First-principles data

According to rev-vdW-DF2, a 5-layer stack of BN in Ab Bc Cb Bc Ca stacking (sites labeled bottom to top, uppercase for anions and lowercase for cations) (remark: not checked against measurements; this method probably binds layers somewhat too strongly) has a layer-layer binding energy per vdW interface of 21.24 meV Å⁻².
According to rev-vdW-DF2, a 5-layer WSe2 slab with layer sequence AbA, BaB, CbC, BaB, AbA, listed from the bottom (sites labeled bottom to top, uppercase for anions and lowercase for cations) (remark: not checked against measurements; sensitive to the choice of valence shells) has a layer-layer binding energy per vdW interface of 22.79 meV Å⁻².
At the rev-vdW-DF2 level, 4L GaS (AbbA/BccB/CbbC/BaaB) (sites labeled bottom to top, uppercase for anions and lowercase for cations) (remark: not checked against measurements; this method probably binds layers somewhat too strongly) shows a layer-layer binding energy per vdW interface of 15.85 meV Å⁻².
At the rev-vdW-DF2 level, a bilayer of H-MoSTe (S-Mo-Te from the bottom) sliding from AbA BaB to AbA CbC stacking (sites labeled bottom to top, uppercase for anions and lowercase for cations) (remark: not checked against measurements; rough, as the gap is nearly or fully closed; sensitive to the choice of valence shells) shows an Eb per unit area between layers stacked AbA BaB of 24.53 meV Å⁻², an interlayer slip barrier from AbA BaB stacking of 30.43 meV per unit cell, an area-normalized sliding barrier from the AbA BaB state of 3.146 meV Å⁻², a lateral sliding barrier from the AbA CbC-stacked structure of 5.13 meV per unit cell and a peak interfacial shear stress for layers sliding out of the AbA BaB configuration of 649 MPa.
According to rev-vdW-DF2, monolayer SnSe2 on a polar monolayer of CuInP2Se6 (√3×√3 on 1×1 cells, rotated by 30°, the polar layer strained to fit, the polar layer's dipole away from SnSe2, which lies on its side without the Cu) (remark: not checked against measurements; sensitive to the choice of valence shells) has an interlayer E_bind of 17.66 meV Å⁻² and an interlayer separation measured between the facing planes of atoms of 3.010 Å.
According to optB86b-vdW, a parallel bilayer of HfS2 on GaS sliding from AbbA BcA to AbbA CaB stacking (sites lettered from the bottom, anions in capitals, strained to a common lattice) (remark: not checked against measurements; this method probably binds layers somewhat too strongly) has an interlayer binding energy (in AbbA BcA stacking) of 20.51 meV/Å², a sliding barrier out of AbbA BcA stacking of 18.71 meV per unit cell, a sliding barrier per area (out of AbbA BcA stacking) of 1.665 meV/Å² and a barrier for layer sliding away from the AbbA CaB registry of 7.37 meV per unit cell.
At the rev-vdW-DF2 level, the SnSSe/ZrSe2 heterobilayer (SnSSe on top, ordered Se-Sn-S from the bottom) under interlayer sliding from AbC AcB to AbC BaC stacking (stacking listed bottom to top, anions in uppercase, layers strained to a common in-plane lattice constant) (remark: not checked against measurements; sensitive to the choice of valence shells) shows a work of separation of the AbC AcB stacked bilayer of 19.36 meV Å⁻², a sliding barrier out of AbC AcB stacking of 25.72 meV per unit cell, a sliding barrier per area out of AbC AcB stacking of 2.098 meV Å⁻², a sliding barrier out of AbC BaC stacking of 6.15 meV per unit cell and an ideal interlayer shear strength for sliding from AbC AcB stacking of 419 MPa.
At the rev-vdW-DF2 level, a 3-layer stack of α-In2Se3-type In2S3 (fourfold side up) in AcBbA BaCcB CbAaC stacking (sites labeled bottom to top, uppercase for anions and lowercase for cations) (remark: not checked against measurements; rough, as the gap is nearly or fully closed; this method probably binds layers somewhat too strongly) shows a layer-layer binding energy per vdW interface of 17.22 meV Å⁻².
According to optB86b-vdW, a 4-layer stack of WSi2N4 in AbBcBbA BcCaCcB CaAbAaC BcCaCcB stacking (sites labeled bottom to top, uppercase for anions and lowercase for cations) (remark: not checked against measurements; this method probably binds layers somewhat too strongly) has a layer-layer binding energy per vdW interface of 27.57 meV Å⁻².
At the optB86b-vdW level, MoSSe bilayer on the AbA BcB-to-AbA CaC sliding path, upper layer Se-Mo-S and lower layer S-Mo-Se (bottom to top) (under -2% biaxial strain, stacking listed bottom to top, anions in uppercase) (remark: not checked against measurements; sensitive to the choice of valence shells) shows an interlayer E_bind of 24.96 meV Å⁻², an activation energy for interlayer sliding of 13.17 meV per unit cell, an areal sliding energy barrier of 1.523 meV Å⁻² and a peak shear stress between the layers of 422 MPa.
At the LDA level, the AbbA BccB-to-AbbA CaaC sliding transition of a parallel GaSe-type InTe bilayer (sites labeled bottom to top, uppercase for anions and lowercase for cations) (remark: not checked against measurements; the LDA lacks long-range dispersion) shows an interlayer E_bind of 10.84 meV Å⁻².
At the optB86b-vdW level, an antiparallel bilayer of GaSe-type AlS on PtS2 sliding from AbC AccA to AbC BaaB stacking (stacking listed bottom to top, anions in uppercase, layers strained to a common in-plane lattice constant) (remark: not checked against measurements; this method probably binds layers somewhat too strongly) shows an interlayer binding energy (in AbC AccA stacking) of 20.94 meV/Å², a sliding barrier out of AbC AccA stacking of 18.16 meV per unit cell, a ΔE_slide/A out of AbC AccA stacking of 1.662 meV Å⁻² and an activation energy for interlayer sliding from AbC BaaB stacking of 14.65 meV per unit cell.